{"compound": "Zr2TaC2N", "space_group": "P3m1", "method": "PBEsol", "remark": "without LO-TO splitting", "highest-frequency Γ mode without LO–TO splitting [cm⁻¹]": 607}
{"compound": "MgCrF6", "space_group": "P312", "method": "PBEsol", "remark": "without LO-TO splitting", "highest-frequency Γ mode without LO–TO splitting [cm⁻¹]": 618}
{"compound": "Zr8Au", "space_group": "I4/mmm", "method": "PBEsol", "remark": "without LO-TO splitting", "highest-frequency Γ mode without LO–TO splitting [cm⁻¹]": 193}
{"compound": "ordered In0.5Ga0.5S", "space_group": "C2/c", "method": "PET-OMAD-S (machine-learned potential)", "remark": "without LO-TO splitting", "highest-frequency Γ mode without LO–TO splitting [cm⁻¹]": 373}
{"compound": "PbSn2Se2Te", "space_group": "P3m1", "method": "PET-OMat-S (machine-learned potential)", "remark": "without LO-TO splitting", "highest-frequency Γ mode without LO–TO splitting [cm⁻¹]": 143}
{"compound": "InGa3Se3S", "space_group": "Pm", "method": "PET-OMat-S+D3(BJ) (machine-learned potential)", "remark": "without LO-TO splitting", "highest-frequency Γ mode without LO–TO splitting [cm⁻¹]": 310}
{"compound": "YCo4Sn6", "space_group": "I-42m", "method": "PET-OMat-S (machine-learned potential)", "remark": "without LO-TO splitting", "highest-frequency Γ mode without LO–TO splitting [cm⁻¹]": 259}
{"compound": "WIr8", "space_group": "I4/mmm", "method": "PBEsol", "remark": "without LO-TO splitting", "highest-frequency Γ mode without LO–TO splitting [cm⁻¹]": 203}